Simulation summary

According to r2SCAN+rVV10, Tl4TeBr2 (space group I-42d) has a distance between the nearest thallium and bromine atoms of 3.24 angstrom and a distance between the nearest thallium and tellurium atoms of 3.29 angstrom.

At the r2SCAN+rVV10 level, RbBBr4 (space group Cmcm) shows a distance between the nearest boron and bromine atoms of 2.02 angstrom and a distance between the nearest rubidium and bromine atoms of 3.43 angstrom.

At the r2SCAN meta-GGA level, Na3Sc3TeS8 (space group R-3m) shows a distance between the nearest scandium and sulfur atoms of 2.60 angstrom, a distance between the nearest tellurium and sulfur atoms of 2.64 angstrom and a distance between the nearest sodium and sulfur atoms of 2.88 angstrom.

At the r2SCAN meta-GGA level, Zr2Ru5B2P (space group P4/mbm) shows a distance between the nearest ruthenium and boron atoms of 2.22 angstrom, a distance between the nearest ruthenium and phosphorus atoms of 2.53 angstrom and a distance between the nearest zirconium and boron atoms of 2.63 angstrom.

At the r2SCAN+rVV10 level, Y3BiSe6 (space group Cmc21) shows a distance between the nearest bismuth and selenium atoms of 2.74 angstrom and a distance between the nearest yttrium and selenium atoms of 2.85 angstrom.

According to r2SCAN meta-GGA, SrAu10In (space group Pmmm) has an Au–Au nearest-neighbor distance of 2.74 angstrom, a distance between the nearest gold and indium atoms of 2.96 angstrom and a distance between the nearest strontium and gold atoms of 3.27 angstrom.

According to r2SCAN meta-GGA, ZrPt2Si2 (space group P4/nmm) has a distance between the nearest platinum and silicon atoms of 2.34 angstrom and a distance between the nearest zirconium and silicon atoms of 2.91 angstrom.

At the r2SCAN+rVV10 level, Ba4AuSb2 (space group R-3m) shows a distance between the nearest barium and gold atoms of 3.46 angstrom and a distance between the nearest barium and antimony atoms of 3.49 angstrom.

At the r2SCAN+rVV10 level, K4PaU3Se8 (space group R-3m) shows a distance between the nearest protactinium and selenium atoms of 2.92 angstrom, a distance between the nearest uranium and selenium atoms of 2.95 angstrom and a distance between the nearest potassium and selenium atoms of 3.26 angstrom.

At the r2SCAN meta-GGA level, Ba3In4Sn7 (space group C2/m) shows a distance between the nearest indium and tin atoms of 2.93 angstrom, a Sn–Sn nearest-neighbor distance of 3.09 angstrom, a distance between the nearest barium and indium atoms of 3.60 angstrom and a distance between the nearest barium and tin atoms of 3.62 angstrom.

According to r2SCAN meta-GGA, Sr2Pd6AlAs (space group R-3m) has a distance between the nearest palladium and arsenic atoms of 2.42 angstrom, a distance between the nearest palladium and aluminum atoms of 2.46 angstrom and a distance between the nearest strontium and palladium atoms of 3.21 angstrom.

At the r2SCAN meta-GGA level, Co2AuSe4 (space group Fd-3m) shows a distance between the nearest cobalt and selenium atoms of 2.39 angstrom and a distance between the nearest gold and selenium atoms of 2.51 angstrom.

At the r2SCAN meta-GGA level, K2AuPuO6 (space group I4/mmm) shows a distance between the nearest plutonium and oxygen atoms of 1.83 angstrom, a distance between the nearest gold and oxygen atoms of 1.97 angstrom and a distance between the nearest potassium and oxygen atoms of 2.91 angstrom.

According to r2SCAN+U, Rb3Ce(PO4)2 (space group P-3m1) has a distance between the nearest phosphorus and oxygen atoms of 1.51 angstrom, a distance between the nearest cerium and oxygen atoms of 2.37 angstrom and a distance between the nearest rubidium and oxygen atoms of 2.69 angstrom.

At the r2SCAN meta-GGA level, Mn2GeS4 (space group Fd-3m) shows a distance between the nearest germanium and sulfur atoms of 2.27 angstrom and a distance between the nearest manganese and sulfur atoms of 2.55 angstrom.

At the r2SCAN meta-GGA level, Ni2Pt3Zn (space group P4/mmm) shows a distance between the nearest nickel and platinum atoms of 2.61 angstrom and a distance between the nearest platinum and zinc atoms of 2.67 angstrom.

At the r2SCAN meta-GGA level, SrPd5Au7 (space group Imm2) shows a distance between the nearest palladium and gold atoms of 2.70 angstrom, a Pd–Pd nearest-neighbor distance of 2.70 angstrom and a distance between the nearest strontium and gold atoms of 3.13 angstrom.

According to r2SCAN meta-GGA, La2YRu (space group Pnma) has a distance between the nearest lanthanum and ruthenium atoms of 2.80 angstrom and a distance between the nearest yttrium and ruthenium atoms of 2.85 angstrom.

At the r2SCAN meta-GGA level, KNa2LiH4 (space group Cmcm) shows a distance between the nearest lithium and hydrogen atoms of 1.83 angstrom, a distance between the nearest sodium and hydrogen atoms of 2.29 angstrom and a distance between the nearest potassium and hydrogen atoms of 2.80 angstrom.

According to r2SCAN meta-GGA, Pt2InGe (space group Pbcm) has a distance between the nearest platinum and germanium atoms of 2.52 angstrom and a distance between the nearest platinum and indium atoms of 2.78 angstrom.

At the r2SCAN+rVV10 level, BaSb (space group P-62m) shows a Sb–Sb nearest-neighbor distance of 2.86 angstrom and a distance between the nearest barium and antimony atoms of 3.51 angstrom.

At the r2SCAN+rVV10 level, C24H26Cl2N4O12 (space group P2/c) shows a distance between the nearest hydrogen and oxygen atoms of 0.97 angstrom, a distance between the nearest hydrogen and nitrogen atoms of 1.04 angstrom, a distance between the nearest carbon and hydrogen atoms of 1.08 angstrom, a distance between the nearest carbon and oxygen atoms of 1.24 angstrom, a C–C nearest-neighbor distance of 1.38 angstrom and a distance between the nearest hydrogen and chlorine atoms of 2.09 angstrom.

According to r2SCAN+rVV10, Sr4P2O (space group P21/m) has a distance between the nearest strontium and oxygen atoms of 2.28 angstrom and a distance between the nearest strontium and phosphorus atoms of 2.98 angstrom.

According to r2SCAN+rVV10, CsK3Ag2Sb2 (space group Pm) has a distance between the nearest silver and antimony atoms of 2.69 angstrom, a distance between the nearest potassium and antimony atoms of 3.56 angstrom, a K–K nearest-neighbor distance of 3.66 angstrom and a distance between the nearest cesium and potassium atoms of 3.69 angstrom.

At the r2SCAN+rVV10 level, KNp2I6 (space group P-31m) shows a distance between the nearest neptunium and iodine atoms of 3.16 angstrom and a distance between the nearest potassium and iodine atoms of 3.44 angstrom.

At the r2SCAN meta-GGA level, Zr4Ge3Si (space group Pm) shows a distance between the nearest germanium and silicon atoms of 2.56 angstrom, a Ge–Ge nearest-neighbor distance of 2.64 angstrom, a distance between the nearest zirconium and germanium atoms of 2.73 angstrom and a distance between the nearest zirconium and silicon atoms of 2.74 angstrom.

According to r2SCAN meta-GGA, Sr8Al3 (space group P-1) has a distance between the nearest strontium and aluminum atoms of 3.34 angstrom.

According to r2SCAN+rVV10, C3H6N6O (space group P21/c) has a distance between the nearest carbon and hydrogen atoms of 1.08 angstrom, a distance between the nearest oxygen and nitrogen atoms of 1.22 angstrom, a N–N nearest-neighbor distance of 1.29 angstrom and a distance between the nearest carbon and nitrogen atoms of 1.32 angstrom.

At the r2SCAN meta-GGA level, CaHfF6 (space group Fm-3m) shows a distance between the nearest hafnium and fluorine atoms of 2.00 angstrom and a distance between the nearest calcium and fluorine atoms of 2.25 angstrom.

At the r2SCAN+rVV10 level, CsMnPaSe3 (space group Cmcm) shows a distance between the nearest manganese and selenium atoms of 2.51 angstrom, a distance between the nearest protactinium and selenium atoms of 2.85 angstrom and a distance between the nearest cesium and selenium atoms of 3.59 angstrom.

According to r2SCAN meta-GGA, La6PtO12 (space group R-3) has a distance between the nearest platinum and oxygen atoms of 1.98 angstrom and a distance between the nearest lanthanum and oxygen atoms of 2.33 angstrom.

According to r2SCAN meta-GGA, Sc2FeNiGa4 (space group Amm2) has a distance between the nearest nickel and gallium atoms of 2.45 angstrom, a distance between the nearest iron and gallium atoms of 2.48 angstrom, a distance between the nearest scandium and nickel atoms of 2.74 angstrom and a distance between the nearest scandium and iron atoms of 2.79 angstrom.